- vanadium (0 0 1) (Pm-3n), 6.5 Å thick film: PBEsol electron work function 4.38 eV [measured: V (Im-3m): work function = 4.3 eV (bulk)]